[PET-OMAD-S (machine-learned potential)] GaAl2As3 in R3, rhombohedral: compression modulus = 69 GPa